First-principles data

r2SCAN run on La2Ni5Zn2 (R-3m) finished: absorption of a small sphere in water (400 to 700 nm) = 16 μm²/μm³, absorption of a small sphere in water (700 to 1350 nm) = 4.1 μm²/μm³